First-principles data

Compound; Space group; Theory; Rigidity modulus [GPa]; Modulus of elasticity [GPa]; Poisson ratio (ν); Crystallographic density Dx [g cm⁻³]; Bulk modulus B [GPa]; Universal elastic anisotropy (AU)
C7H4AgBrO3; P21/c, monoclinic; r2SCAN+rVV10; 9.2; 23.8; 0.30; 2.96; 15.5; 3.2
barium orthotellurate; R-3, rhombohedral; r2SCAN; 21.6; 59.6; 0.38; 5.63; 82.9; 0.57